Computed values

Within DFT (LDA), ZrO2 (polar orthorhombic Pca2₁) doped with Sb on 18.8% of the cation sublattice and charge-balanced by vacancies on 4.69% of O sites (stress-free, one quasi-random Zr26Sb6O61 cell, uniform polarization reversal with oxygen crossing the cation planes, through Pbcm) (remark: not checked against measurements) is found to have a switching barrier of 140.5 meV per formula unit, an energy of the reversed state relative to the start, with the dopants left in place of 45.3 meV per formula unit and a spontaneous polarization (half the charge switched along c) of 72.2 μC/cm².

An O atom (bonded to 4 Hf at 2.09 to 2.43 Å; 2.6 Å from the defect's centre; 3.0 Å into the amorphous HfO2 from the interface) at an O dangling bond (backed by two Hf) (charge -1; 1.2 Å into the amorphous HfO2 from the interface) in a stack of amorphous HfO2/monolayer MoS2 stack was studied in HSE06 ΔSCF on HSE06+D3(BJ) geometries (remark: atoms' shifts narrowly missed their lab check; one small model of the interface), where its core-level O 1s binding-energy shift (relative to the same atom without the defect) equals -0.45 eV.

a shorted capacitor of wurtzite GaN (0001) between Ta-ended TaN(111) electrodes (8 cation planes thick, rock-salt TaN strained to fit the film, single domain) was studied in r2SCAN+rVV10 (remark: not checked against measurements; an interface reacted), where its out-of-plane strain in the film's middle (relative to the bulk at the same in-plane lattice) equals -0.2 %.

Within harmonic transition-state theory on RPBE//rev-vdW-DF2, the decomposition of surface-bound Zn(N(CH3)2) to an adsorbed zinc atom and adsorbed N(CH3)2 on the tungsten (110) surface is found to have a log10 of the forward rate constant in s⁻¹ (200 °C) of 12.7, a log10 of the forward rate constant in s⁻¹ (300 °C) of 12.8, a log10 of the forward rate constant in s⁻¹ (400 °C) of 12.9 and a log10 of the backward rate constant in s⁻¹ (300 °C, per site at unit coverages) of 9.1.

Within RPBE at r2SCAN's lattice, the Si–B complex (Si(N)–B(Si)) in β-Si3N4 (charge +2, C1 symmetry, local vibrational mode: the 2nd highest of 2, in a phonon gap) (remark: its lab check passed, but had no case like this; may lie within the host's longitudinal optical band) is found to have a harmonic wavenumber of 771 cm-1.

Si–N bond cleavage in Si(NHSiH3)3-NH2 (a silicon nitride cluster model) by OH⁻ with N(CH3)4⁺ in aqueous solution (3 further explicit waters, etchant at 1 mol/L, its parts already together, associative path) was studied in ωB97M-V/C-PCM//B3LYP-D4 (remark: this method missed its lab check), where its Gibbs energy of the reactant complex relative to the separated reactants (25 °C) equals 16.7 kJ/mol, its Gibbs energy of the first transition state relative to the separated reactants (Si-O forms, 25 °C) equals 53.0 kJ/mol, its Gibbs energy of the first intermediate relative to the separated reactants (adduct, 25 °C) equals 16.1 kJ/mol, its Gibbs energy of the second transition state relative to the separated reactants (H transfer, 25 °C) equals 35.5 kJ/mol, its Gibbs energy of the second intermediate relative to the separated reactants (adduct, 25 °C) equals 3.5 kJ/mol and its Gibbs energy of the third transition state relative to the separated reactants (Si-N breaks, 25 °C) equals 3.0 kJ/mol.

A Zn atom (neighbours O at 1.92, 1.95 and 2.02 Å; nearest metal In at 2.84 Å; 1.87 Å from the defect) at an O vacancy (charge +1; the missing O was bonded to 3 In and 1 Zn; nearest metals In at 1.8 Å, Zn at 1.9 Å, In at 2.5 Å, In at 2.6 Å and Ga at 3.5 Å) in amorphous InGaZnO4 was studied in HSE06 on r2SCAN geometries (remark: a learned potential made the glass; this form is never the stable one in HSE06), where its net s spin on the atom (in its PAW sphere) equals 0.027 electrons, its net p spin on the atom (in its PAW sphere) equals 0.038 electrons and its net d spin on the atom (in its PAW sphere) equals 0.021 electrons.

A surface Ru atom (bonded to H and 9 Ru, and to C of the adsorbate; 1.2 Å below the adsorbate-free surface's top heavy atom) beside intact adsorbed (benzene)(1,3-cyclohexadiene)ruthenium on (2×2)-O_hcp/Ru(0001) at θ_O = 0.25 (coverage 0.99 per nm²) was studied in RPBE ΔSCF on r2SCAN+rVV10 geometries (remark: its lab check passed, but had no case like this), where its core-level Ru 3d5/2 binding energy (from the Fermi level, calibrated to one measured line) equals 279.62 eV and its core-level Ru 3d5/2 binding-energy shift (relative to the substrate's own line) equals -0.38 eV.

Within HSE06 on r2SCAN+rVV10 geometries, hexagonal 2H-WS2 (P63/mmc) with S sites 2.08% occupied by P (7.7×10²⁰ dopants/cm³) (bulk layered crystal, periodic array of neutral dopants, at the undoped r2SCAN+rVV10 lattice, no spin-orbit coupling) (remark: not checked against measurements) is found to have a Fermi level below the valence band edge of 0.442 eV and a Fermi level below the conduction band edge of 1.884 eV.

The band of the Si-O stretch of O bonded to two Si (mixed with the O-Si stretch of SiH3 bonded to O; one mode per cell) at the reacting site after the step O-H* + SiH3(NiPr2) → O-SiH3* + HNiPr2 on Q³ α-cristobalite SiO2(101) surface (4.9 SiOH nm⁻²) (1.6 nm² cell) was studied in rev-vdW-DF2 (remark: such values missed their lab check in r2SCAN+rVV10; the product may have lower forms), where its harmonic wavenumber equals 1087 cm-1.

the (110) facet of CoAl, Al/Co-terminated, with adsorbed CH3 (0.91 nm² cell) was studied in rev-vdW-DF2 (remark: a forced packing, past saturation), where its work function (13.2 per nm²) equals 4.48 eV and its mean Bader charge per adsorbate (13.2 per nm²) equals -0.54 e.

the gas-phase electron-impact dissociative ionization e + LuF3 → LuF2⁺ + F + 2e was studied in PBE0-D3(BJ)//ωB97X-D3(BJ) (remark: not checked against measurements), where its thermochemical threshold energy at 0 K equals 13.30 eV.

Within PW6B95-D3(BJ)//ωB97X-D3(BJ), the gas-phase reaction Al(CH3)3 + cyclo[OSiH2OSiH2OSiH2OSiH2] → Al(OSiH2OSiH2OSiH2OSiH2CH3)(CH3)2 (second reactant: a molecular model of a siloxane ring of four Si; surface modeled: silica) (remark: not checked against measurements; the new group bends back onto the metal, which a surface may not allow) is found to have a reaction enthalpy at 298 K of -125.2 kJ/mol.

initially bare wurtzite ZnO(10-10), after adsorbing 8.9 HF per nm² (1.34 nm² cell) was studied in r2SCAN+rVV10 (remark: a rebuilt layer, which a real surface needn't reach), where its mean Bader charge before the modification (surface O bonded to 1 H of the added atoms) equals -1.27 e, its mean Bader charge after the modification (surface O bonded to 1 H of the added atoms) equals -1.25 e, its mean length of the intact back bonds to Zn before the modification (surface O bonded to 1 H of the added atoms) equals 1.993 Å and its mean length of the intact back bonds to Zn after the modification (surface O bonded to 1 H of the added atoms) equals 1.940 Å.

the gas-phase reaction Al(EtCp)I2 → AlHI2 + cyclo[C(CHCH3)CHCHCHCH] was studied in rev-vdW-DF2//PBE0-D3(BJ) (remark: the same calculation in ωB97M-V missed its lab check on main-group barriers; the saddle lies below the separated products; a bond opens before this saddle, over an unknown barrier), where its activation enthalpy at 298 K (one step) equals 147.9 kJ/mol.

An ordered monolayer of the thiol C12H26S (R-SH → RS* + H*, R = dodecyl, H* on a surface anion) on clean (10-10) facet of AlN (2.59 molecules per nm², 2 per cell) was studied in BEEF-vdW on rev-vdW-DF2 geometries (remark: not checked against measurements), where its reaction energy per molecule (from the uncoated surface and the gas, negative if favourable) equals -3.56 eV.

Within DFT (r2SCAN), Ag at the Σ11 (332)[1-10] symmetric tilt grain boundary of fcc Cu (substituting for Cu 3.6 Å from the boundary plane, one solute atom per 1.20 nm²) (remark: this method missed its lab check) is found to have a segregation energy from a substitutional site in bulk Cu (negative if bound) of -0.24 eV.

Within DD-PBE0 on HSE06 geometries, F on O's site next to interstitial F in monoclinic HfO2 in P21/c (charge +1, spin 1/2, on the O site with 3 Hf at a mean 2.08 Å, about C1 symmetry, nucleus: Hf with 6 O at 2.04 to 2.22 Å and 2 F at 2.22 to 2.43 Å, 2.21 Å from the atom with the most spin) (remark: a lower, rearranged state exists) is found to have a net spin on the atom (in its Voronoi cell) of -0.003 electrons.

oxygen interstitial (O_i) in amorphous In-Ga oxide with In:Ga = 1:1 (at a site where it rests at charge 0 as a peroxide ion, with O bonded to In at 2.24 Å, In at 2.39 Å, In at 2.63 Å, and O bonded to In at 2.13 Å, In at 2.17 Å, Ga at 2.34 Å) was studied in HISS (remark: a learned potential made the glass; not checked against measurements, and a related check on crystals missed; a single hole may be bound too weakly; one site in one model; a lower form of another sort isn't counted), where its effective correlation energy U equals -1.34 eV.

Within DFT (r2SCAN), an O atom (bonded to 4 In; 3.25 Å from the defect) at an O vacancy (charge +2; the missing O was bonded to 4 In; nearest metals In at 2.0 Å, In at 2.1 Å, In at 2.3 Å, In at 2.6 Å and In at 3.4 Å) in amorphous In-Zn oxide (In:Zn = 2:1) (remark: not checked against measurements; a learned potential made the glass; without the cell's charged background, about 0.2 eV higher per unit of positive charge; with the core hole its sign may differ) is found to have an initial-state O 1s binding-energy shift (relative to its element's mean in the defect-free film) of 0.15 eV and an initial-state O 1s binding-energy shift (relative to the same atom without the defect) of 0.08 eV.

Within ωB97M-V//ωB97X-D3(BJ), gaseous SiCl⁻ (triplet, anion of: chlorosilylidyne radical) (remark: the singlet is spin-contaminated, so the true gap is probably about twice this) is found to have an electronic energy of the singlet relative to the triplet of 0.28 eV.

Within DFT (r2SCAN), Ti replacing Cu at the Σ5 (310) symmetric tilt boundary about [001] in the θ phase CuAl2 (substituting for Cu on the boundary plane, one solute atom per 0.91 nm²) (remark: not checked against measurements; a lower, rearranged form isn't counted) is found to have a segregation energy from a substitutional site in bulk CuAl2 (negative if bound) of -0.24 eV.

Within DFT (r2SCAN), SiGe (F-43m) with Sn on 0.926% of the Ge sites (2.2×10²⁰ cm⁻³) (ordered alloy, periodic array of neutral dopants, at the undoped r2SCAN lattice, no spin-orbit coupling) (remark: not checked against measurements) is found to have a number of free carriers per dopant in the host's bands of 0.00.

A suspended 0.98 nm diameter [100]-oriented nanowire of TaP in I41md (16 atoms per repeat, as Ta8P8) was studied in DFT (r2SCAN) (remark: magnetic here, unlike the bulk, perhaps spuriously), where its density of states at the Fermi level equals 0.259 states/(eV atom).